Computed values

potassium gold scandium iodide K<sub>2</sub>AuScI<sub>6</sub> in #123 by r2SCAN+rVV10 → electron band mass 0.28 m₀
BaTaO<sub>2</sub>N in #46, start: r²SCAN by G0W0 from r2SCAN → min. E<sub>g</sub>^dir (G0W0, r2SCAN start) 2.52 eV, smallest vertical gap minus band gap by single-shot GW on r2SCAN orbitals 0.00 eV
strontium dysprosium aluminum oxide SrDyAlO<sub>4</sub> in #107 by r2SCAN meta-GGA → calculated density 6.87 g/cm3, decomposition energy (negative if stable) 30 meV/atom
SrNb2O6 in P21 by r2SCAN meta-GGA → ΔE<sub>f</sub> -3.1 eV/atom
intermetallic LuMgAl in #189 by r2SCAN meta-GGA → volume per atom 22 Å³/atom
BaGeH in Cmcm by r2SCAN+rVV10 → smallest principal value of ħω_p 1.70 eV, flat-surface solar absorptance 70 %, LSPR quality factor −ε′/ε″ (λ = 633 nm) 0.00, spectral reflectance at 633 nm 23 %
Sb<sub>2</sub>SeS<sub>2</sub> in #156 by r2SCAN meta-GGA → calculated density 4.83 g/cm3, decomposition energy (negative if stable) 57 meV/atom, E<sub>coh</sub> per atom 2.95 eV/atom
yttrium technetium hydride YTcH<sub>3</sub> in #221 by a learned potential, on a structure that the potential relaxed and DFT didn't → MLIP-relaxed volume (no DFT relaxation) 9.58 Å³/atom, MLFF formation energy E<sub>form</sub> of the MLFF-optimised structure without DFT re-optimisation -0.374 eV/atom, ΔE<sub>MLIP</sub> vs. competing phases (MLIP-relaxed, not DFT-relaxed) 174 meV/atom
RbInAl2Te5 in Cm by r2SCAN+rVV10 → ΔE<sub>f</sub> -0.6 eV/atom
Tl2PbBi2O6 in P-3 by HSE06 hybrid DFT → theoretical E<sub>g</sub>^dir 2.47 eV
intermetallic Na<sub>2</sub>Au in #140, wavelength: 633, thickness: 10 by DFT (PBEsol) → C* 13, flat-surface solar absorptance 25 %, daylight transmittance at a film thickness of 10 nm 67 %, width of the photon-energy interval showing hyperbolic behaviour 0.00 eV, reflectivity difference ΔR between polarisations at λ = 633 nm 20 points
Sr<sub>4</sub>Ti<sub>5</sub>P<sub>2</sub>O<sub>9</sub> in #127, non-spin-polarized by r2SCAN meta-GGA → calculated density 4.82 g/cm3, E<sub>coh</sub> per atom 6.05 eV/atom, total DOS at the Fermi energy 0.316 per eV per atom